Calculated properties

Sc₂Al₂SiO₈ (#8) / GGA-PBE / theoretical density: 3.431 g/cm3 / mean nearest-neighbour distance: 1.847 angstrom / a-axis lattice constant: 12.56 angstrom / lattice parameter b: 3.012 angstrom / lattice parameter c: 9.530 angstrom / conventional unit-cell parameter β: 126.4 degrees
Be₂AlNi₃ (#164) / GGA-PBE / theoretical density: 6.055 g/cm3 / mean nearest-neighbour distance: 2.299 angstrom / a-axis lattice constant: 3.838 angstrom / lattice parameter c: 4.753 angstrom / average distance between Be and its 8 nearest neighbours: 2.346 angstrom / average distance between Al and its 8 nearest neighbours: 2.388 angstrom
Ba₂HfZrS₆ (#14) / r²SCAN / theoretical density: 4.926 g/cm3 / mean nearest-neighbour distance: 2.654 angstrom / a-axis lattice constant: 7.020 angstrom / lattice parameter b: 7.086 angstrom / lattice parameter c: 12.20 angstrom / conventional unit-cell parameter β: 125.1 degrees
Y₂TaNbO₈ (#3) / GGA-PBEsol / theoretical density: 6.652 g/cm3 / mean nearest-neighbour distance: 1.973 angstrom / a-axis lattice constant: 5.098 angstrom / lattice parameter b: 5.406 angstrom / lattice parameter c: 5.283 angstrom / conventional unit-cell parameter β: 96.48 degrees
Si₂GeC (#115) / GGA-PBEsol / theoretical density: 3.897 g/cm3 / mean nearest-neighbour distance: 2.063 angstrom / average distance between Ge and its 4 nearest neighbours: 2.325 angstrom / average distance between C and its 4 nearest neighbours: 1.976 angstrom
Zr4PtPd3SiGe3 (Pm) / GGA-PBE / theoretical density: 9.059 g/cm3 / mean nearest-neighbour distance: 2.617 angstrom / a-axis lattice constant: 6.703 angstrom / lattice parameter b: 3.971 angstrom / lattice parameter c: 7.748 angstrom / conventional unit-cell parameter β: 90.46 degrees
Ni₂Pt₄GeSi₅ (#6) / GGA-PBE / theoretical density: 10.86 g/cm3 / mean nearest-neighbour distance: 2.409 angstrom / a-axis lattice constant: 5.964 angstrom / lattice parameter b: 3.416 angstrom / lattice parameter c: 8.344 angstrom / conventional unit-cell parameter β: 91.80 degrees
ZrIrNi₂Si₄ (#6) / GGA-PBEsol / theoretical density: 7.641 g/cm3 / mean nearest-neighbour distance: 2.362 angstrom / a-axis lattice constant: 5.344 angstrom / lattice parameter b: 3.640 angstrom / lattice parameter c: 11.54 angstrom / conventional unit-cell parameter β: 96.32 degrees
zincblende MgO / GGA-PBE / theoretical density: 2.728 g/cm3 / mean nearest-neighbour distance: 1.997 angstrom / average distance between Mg and its 4 nearest neighbours: 1.997 angstrom [measured: MgO (periclase, Fm-3m): density 3.58 g/cm³ (298 K)]
HfZr₂VN₄ (#65) / GGA-PBEsol / theoretical density: 8.816 g/cm3 / mean nearest-neighbour distance: 2.218 angstrom / a-axis lattice constant: 6.256 angstrom / lattice parameter b: 8.895 angstrom / lattice parameter c: 3.168 angstrom / average distance between Hf and its 6 nearest neighbours: 2.238 angstrom
Pb₂Si₃Ge₅ (#5) / GGA-PBEsol / theoretical density: 5.800 g/cm3 / mean nearest-neighbour distance: 2.465 angstrom / a-axis lattice constant: 12.95 angstrom / lattice parameter b: 5.838 angstrom / lattice parameter c: 9.159 angstrom / conventional unit-cell parameter β: 134.6 degrees
Cd₂Zn₂Te₃Se (#160) / GGA-PBEsol / theoretical density: 5.746 g/cm3 / mean nearest-neighbour distance: 2.607 angstrom / a-axis lattice constant: 4.370 angstrom / lattice parameter c: 42.84 angstrom / average distance between Se and its 4 nearest neighbours: 2.607 angstrom / average distance between Te and its 4 nearest neighbours: 2.702 angstrom
Pb₂Ge₂TeSe₃ (#8) / GGA-PBE / theoretical density: 6.475 g/cm3 / mean nearest-neighbour distance: 2.762 angstrom / a-axis lattice constant: 8.744 angstrom / lattice parameter b: 8.559 angstrom / lattice parameter c: 6.333 angstrom / conventional unit-cell parameter β: 90.01 degrees
InSc₂GaAl₂N₆ (#8) / GGA-PBE / theoretical density: 4.419 g/cm3 / mean nearest-neighbour distance: 1.974 angstrom / a-axis lattice constant: 12.07 angstrom / lattice parameter b: 3.343 angstrom / lattice parameter c: 7.888 angstrom / conventional unit-cell parameter β: 103.1 degrees
Zn2SO (P4/mmm) / GGA-PBEsol / theoretical density: 5.772 g/cm3 / mean nearest-neighbour distance: 2.293 angstrom / average distance between O and its 6 nearest neighbours: 2.343 angstrom / average distance between S and its 6 nearest neighbours: 2.343 angstrom
MgCdZn₈Se₁₀ (#6) / GGA-PBEsol / theoretical density: 5.185 g/cm3 / mean nearest-neighbour distance: 2.449 angstrom / a-axis lattice constant: 6.962 angstrom / lattice parameter b: 4.033 angstrom / lattice parameter c: 16.69 angstrom / conventional unit-cell parameter β: 97.90 degrees
W2Pt4NiSi5 (Pm) / r²SCAN / theoretical density: 12.70 g/cm3 / mean nearest-neighbour distance: 2.427 angstrom / a-axis lattice constant: 5.488 angstrom / lattice parameter b: 3.427 angstrom / lattice parameter c: 9.372 angstrom / conventional unit-cell parameter β: 91.82 degrees
Zn4Te2SeS (P-42m) / GGA-PBEsol / theoretical density: 5.378 g/cm3 / mean nearest-neighbour distance: 2.443 angstrom / a-axis lattice constant: 5.797 angstrom / lattice parameter c: 5.769 angstrom / average distance between Se and its 4 nearest neighbours: 2.475 angstrom / average distance between Te and its 4 nearest neighbours: 2.593 angstrom
Ba2WTeO8 (I-4) / GGA-PBEsol / theoretical density: 5.973 g/cm3 / mean nearest-neighbour distance: 1.967 angstrom / a-axis lattice constant: 5.645 angstrom / lattice parameter c: 12.46 angstrom / average distance between W and its 4 nearest neighbours: 1.798 angstrom
Zr₂Hf₂C₃N (#139) / GGA-PBEsol / theoretical density: 9.985 g/cm3 / mean nearest-neighbour distance: 2.304 angstrom / a-axis lattice constant: 4.609 angstrom / lattice parameter c: 9.231 angstrom / average distance between N and its 6 nearest neighbours: 2.307 angstrom / average distance between C and its 6 nearest neighbours: 2.305 angstrom
TaWMoAs2P (Cm) / DFT-LDA / theoretical density: 11.42 g/cm3 / mean nearest-neighbour distance: 2.496 angstrom / a-axis lattice constant: 6.578 angstrom / lattice parameter b: 6.608 angstrom / lattice parameter c: 8.738 angstrom / conventional unit-cell parameter β: 100.8 degrees
AlGa2B3N3P3 (P31m) / GGA-PBE / theoretical density: 3.885 g/cm3 / mean nearest-neighbour distance: 1.783 angstrom / a-axis lattice constant: 5.535 angstrom / lattice parameter c: 5.377 angstrom / average distance between Al and its 3 nearest neighbours: 1.905 angstrom / average distance between Ga and its 3 nearest neighbours: 1.992 angstrom
alpha-Ti (#194) / GGA-PBE / theoretical density: 4.596 g/cm3 / mean nearest-neighbour distance: 2.873 angstrom / average distance between Ti and its 12 nearest neighbours: 2.903 angstrom [measured: density 4.51 g/cm³ (α, hexagonal close-packed, 298 K)]
ScIn2Ga3Al6P12 (P1) / DFT-LDA / theoretical density: 3.348 g/cm3 / mean nearest-neighbour distance: 2.361 angstrom / a-axis lattice constant: 7.492 angstrom / lattice parameter b: 7.803 angstrom / lattice parameter c: 10.05 angstrom / average distance between In and its 4 nearest neighbours: 2.495 angstrom